Calculated properties

r2SCAN predicts that Cs₂GeCl₅I (space group I4mm) (+0.75% equibiaxial strain in (110)) has an ε(0) of 6.5.
r²SCAN+D3(BJ)+SOC predicts that Nb₂TaS₆H₃ (space group Cm) has a ΔHf of -1.06 eV per atom.
r2SCAN gives Th₂ZnMgN₄ (space group Pmm2) a cell volume per atom of 15.7 Å³ per atom.
PET-MAD-S 1.6 (machine-learned potential) predicts that W₅Mo₂ (space group R-3m) has a stiffness matrix element C44 of 118.8 GPa, an isotropic Poisson ratio (VRH) of 0.285, a polycrystalline longitudinal sound velocity of 4.763 km/s, a transverse elastic wave velocity in the polycrystal of 2.613 km/s and an elastic-constant Debye temperature TD of 345.0 K.
PET-OMAD-S (machine-learned potential) gives BaMg2H6 (space group P4/mmm) a lowest q = 0 optical phonon frequency ν_opt (minus sign if imaginary) of 160.2 cm^-1.
r2SCAN gives SnGe (space group P-3m1) (pressure: 4 GPa) (remark: without LO-TO splitting) a maximum zone-center phonon frequency (no LO-TO splitting) of 255 cm^-1.
PBEsol+DMFT predicts that Nb₄N₅ (space group I4/m) (under uniaxial strain of -0.75% in the [100] direction) has a largest persistent d-electron local moment in the paramagnet of 0.038 μ_B, a largest instantaneous d-shell magnetic moment of 1.552 μ_B and a quasiparticle mass enhancement 1/Z of 1.068.
r²SCAN+rVV10 gives Mo3Co3Al2 (space group R32) a DOS within ~0.2 eV of EF of 0.841 states/eV per atom.
HSE06 predicts that Al₆IrLa (space group P4/mmm) has a DOS within ~0.2 eV of EF of 0.264 states/eV per atom.
PBEsol predicts that GaSbO₃ (space group R3m) (pressure: 1.5 GPa) (remark: without LO-TO splitting) has a maximum zone-center phonon frequency (no LO-TO splitting) of 670 cm^-1.
N12 predicts that GaInNAs (space group R3m) (-3% equibiaxial strain in (0001)) has a lowest q = 0 optical phonon frequency ν_opt (minus sign if imaginary) of 20.22 cm^-1.
HSE06 predicts that GaIrHfMg (space group F-43m) has a lowest q = 0 optical phonon frequency ν_opt (minus sign if imaginary) of 139.6 cm^-1.